First-principles data

compound	space group	functional	result
CsLiZrBr6	P-31c	r²SCAN+rVV10	nearest neighbours (Zr–Br) 2.63 Å; nearest neighbours (Li–Br) 2.71 Å; nearest neighbours (Cs–Br) 3.56 Å
Ag4AuZn4	I4/mmm	DFT-r2SCAN	nearest neighbours (Ag–Zn) 2.69 Å; nearest neighbours (Au–Zn) 2.76 Å
Pb3Bi2O8	C2/m	DFT-r2SCAN	nearest neighbours (Pb–O) 2.14 Å; nearest neighbours (Bi–O) 2.26 Å
Er2H2I3Cl	P3m1	r²SCAN+rVV10	nearest neighbours (Er–H) 2.24 Å; nearest neighbours (Er–Cl) 2.78 Å; nearest neighbours (H–I) 3.06 Å; nearest neighbours (Er–I) 3.07 Å
Cs2RbMg2Br7	I4/mmm	r²SCAN+rVV10	nearest neighbours (Mg–Br) 2.64 Å; nearest neighbours (Cs–Br) 3.60 Å; nearest neighbours (Rb–Br) 3.70 Å
C12H8B2Br2O2	P21/c	r²SCAN+rVV10	nearest neighbours (H–O) 0.97 Å; nearest neighbours (C–H) 1.08 Å; nearest neighbours (B–O) 1.36 Å; nearest neighbours (C–C) 1.39 Å; nearest neighbours (C–Br) 1.93 Å
SrNi4Sn12	Im-3	DFT-r2SCAN	nearest neighbours (Ni–Sn) 2.56 Å; nearest neighbours (Sr–Sn) 3.49 Å
SrMg2V2O8	I41cd	DFT-r2SCAN	nearest neighbours (V–O) 1.68 Å; nearest neighbours (Mg–O) 2.03 Å; nearest neighbours (Sr–O) 2.62 Å
Tl3US4	Cmmm	r²SCAN+rVV10	nearest neighbours (U–S) 2.52 Å; nearest neighbours (Tl–S) 3.06 Å
CaAg6In6	Immm	DFT-r2SCAN	nearest neighbours (Ag–Ag) 2.86 Å; nearest neighbours (Ag–In) 2.88 Å; nearest neighbours (In–In) 2.96 Å; nearest neighbours (Ca–In) 3.35 Å
Mg4PdGa2	Cmmm	DFT-r2SCAN	nearest neighbours (Mg–Ga) 2.75 Å; nearest neighbours (Mg–Pd) 2.78 Å
RbLiMn2Br6	C2/c	r²SCAN+U+rVV10	nearest neighbours (Li–Br) 2.48 Å; nearest neighbours (Mn–Br) 2.48 Å; nearest neighbours (Rb–Br) 3.31 Å
Cu2SeCl2	C2/c	DFT-r2SCAN	nearest neighbours (Cu–Cl) 2.31 Å; nearest neighbours (Cu–Se) 2.41 Å
CaCuGe	P63/mmc	DFT-r2SCAN	nearest neighbours (Cu–Ge) 2.39 Å; nearest neighbours (Ca–Cu) 3.17 Å
C28H28CuN14	P-1	r²SCAN+rVV10	nearest neighbours (C–H) 1.08 Å; nearest neighbours (N–N) 1.18 Å; nearest neighbours (C–N) 1.32 Å; nearest neighbours (C–C) 1.37 Å; nearest neighbours (Cu–N) 1.99 Å
Mg4Ru5P2	Pbam	DFT-r2SCAN	nearest neighbours (Ru–P) 2.27 Å; nearest neighbours (Mg–Ru) 2.71 Å
K3Np2O5F2	Cmcm	r²SCAN+U	nearest neighbours (Np–O) 2.09 Å; nearest neighbours (Np–F) 2.33 Å; nearest neighbours (K–F) 2.58 Å; nearest neighbours (K–O) 2.90 Å
Ca2Mn2P2N	C2/m	DFT-r2SCAN	nearest neighbours (Mn–N) 1.87 Å; nearest neighbours (Mn–P) 2.34 Å; nearest neighbours (Ca–N) 2.55 Å
Fe2Co3Si	Cmmm	DFT-r2SCAN	nearest neighbours (Co–Si) 2.43 Å; nearest neighbours (Fe–Co) 2.44 Å
Bi2AlS4Br	C2/m	r²SCAN+rVV10	nearest neighbours (Al–S) 2.39 Å; nearest neighbours (Bi–S) 2.65 Å; nearest neighbours (Bi–Br) 3.18 Å
BaZn2F7	P21/c	DFT-r2SCAN	nearest neighbours (Zn–F) 1.89 Å; nearest neighbours (Ba–F) 2.61 Å
Ca2Cu2SbP	P-6m2	DFT-r2SCAN	nearest neighbours (Cu–P) 2.45 Å; nearest neighbours (Cu–Sb) 2.45 Å; nearest neighbours (Ca–P) 3.10 Å
CaY	R-3m	DFT-r2SCAN	nearest neighbours (Y–Y) 3.55 Å; nearest neighbours (Ca–Ca) 3.74 Å
Tl5InI6	C2/m	r²SCAN+rVV10	nearest neighbours (In–I) 3.45 Å; nearest neighbours (Tl–I) 3.47 Å